Simulation summary

ordered Mg0.5Cd0.5Cl2, neutral cadmium vacancy in a sheet, cell size N_atoms = 24
functional: PBEsol
electron affinity: 5.95 eV

lautite (CuAsS), (100) surface plane, film 11.3 angstroms in thickness
functional: r²SCAN
electron affinity: 4.12 eV

SnGe2Te3(010) slab [Cm], film 8.5 angstroms in thickness
functional: HSE03
electron affinity: 3.88 eV

LaTe3, bromine substitutional on tellurium (4-fold site) in a sheet, 1 of 24 replaced
functional: PBEsol
workfunction: 5.48 eV

In3Al2P5 [I-4m2]
functional: PBEsol
transverse wave speed c_T in a polycrystalline solid: 3.045 km/s
θ_D from elastic constants: 354.4 K

TaScO4 [Pc]
functional: GW (G₀W₀@PBE)
calculated E_g: 4.45 eV

Be4CuZn [F-43m], neutral Cu-on-Zn antisite, 48-atom cell, from the pure elements
functional: PBE+D3
remark: doubtful: it includes the strain energy of another functional's geometry
formation energy E_f: -0.51 eV

Sc4YN5(110) slab [I4/mmm], film 6.9 angstroms in thickness
functional: PBEsol
workfunction: 3.27 eV

ordered In0.5Ga0.5S0.5Se0.5 [R3m], two-dimensional (2D) nanosheet, N = 3 layers
functional: r2SCAN+D3(BJ)
remark: doubtful
ionization potential (IP): 6.40 eV

ordered Al0.5Ga0.5P [P-4m2]
functional: LDA
K_0: 87 GPa

Zn2Cd2Se3Te [P3m1], neutral Cd vacancy (next to 4 Se), 32-atom cell
functional: PBEsol
calculated largest gap near E_F: 0.797 eV
calculated HOMO-LUMO gap: 0.000 eV

body-centered cubic V(110) slab, film 12.6 angstroms in thickness
functional: PBEsol
average DOS within approximately ±0.2 eV of the Fermi level: 1.622 states/eV per atom